| Crystal | System | Theory | Remark | Result |
|---|---|---|---|---|
| a Mo vacancy near the interface of amorphous HfO2 on monolayer MoS2 | 3.0 Å into the monolayer MoS2 from interface 1, at a site bonded to 6 S | HISS | one site in one model; a metastable level in HSE06; the carrier is trapped on other atoms nearby; not converged with the cell's size; the same calculation in HSE06 missed its lab check | trap level Et(-1/-2) measured from EV of the MoS2 monolayer 1.55 eV |
| interstitial oxygen close to the interface of a-Al2O3 on 1L MoS2 | 0.2 Å into the monolayer MoS2 from interface 1, bonded to 1 S at charge 0, bonded to 1 Al + 1 S at charge -2 | HSE06+D3(BJ) | one site in one model; one charge is only metastable; includes a wider rearrangement of the stack; not converged with the cell's size; this method missed its lab check | trap level Et(-1/-2) measured from EV of the MoS2 monolayer 2.23 eV; E_CBM(monolayer MoS2) − ε(-1/-2) -0.11 eV; defect level (-1/-2) above EV of a-Al2O3 2.77 eV; depth of the (-1/-2) defect level below the conduction band edge of amorphous Al2O3 2.67 eV |